DFT results

rev-vdW-DF2 gives an ordered monolayer of the phosphonic acid C12H24F3O3P (R-PO(OH)2 → RPO3H* + ½ H2, R = 12,12,12-trifluorododecyl) on Al(111) (clean surface) (grafting density 3.63 molecules/nm², 1 per simulation cell) (remark: this kind of calculation missed its lab check; such tilts were far too large) a tilt angle of the tails relative to the surface normal of 50 deg.